{"formula": "titanium tin oxide TiSnO₃", "sg": "R3m", "xc": "r2SCAN", "D_calc [g/cm^3]": 5.64, "ΔE vs. competing phases [meV per atom]": 113, "cohesive energy per atom [eV atom⁻¹]": 5.74}
{"formula": "FePd3", "sg": "R-3m", "xc": "r2SCAN", "shear elastic modulus [GPa]": 58, "Young's modulus of elasticity [GPa]": 158}
{"formula": "titanium tantalum germanide TiTa₄Ge₃", "sg": "I4/mcm", "xc": "r2SCAN", "cell volume per atom [Å3/atom]": 16.3}
{"formula": "Ga₃Mo₄SSe₁₀", "sg": "P3", "xc": "r2SCAN+rVV10", "calculated bandgap energy [eV]": 1.18}